Calculations on amorphous Si81H19 at 2.269 g/cm³ with r2SCAN with HSE06's shift (remark: a learned potential made the glass; this method failed a lab check: refractive index) yield a refractive index at 633 nm of 3.955.

Calculations on amorphous Si52C40N8 (at.%, density 2.439 g/cm³) with r2SCAN with HSE06's shift (remark: a learned potential made the glass; this method failed a lab check: refractive index) yield a refractive index at 633 nm of 2.825.

Calculations on amorphous (ZnO)0.876(Ga2O3)0.084(In2O3)0.039 with r2SCAN with HSE06's shift (remark: a learned potential made the glass) yield a refractive index at 633 nm of 2.045.

With r2SCAN with HSE06's shift, we obtain for amorphous In59Sn41 oxide (remark: a learned potential made the glass) a refractive index at 633 nm of 2.112.

Calculations on amorphous B62H38 (density 1.888 g/cm³) with r2SCAN with HSE06's shift (remark: a learned potential made the glass; this method failed a lab check: refractive index) yield a refractive index at 633 nm of 2.742.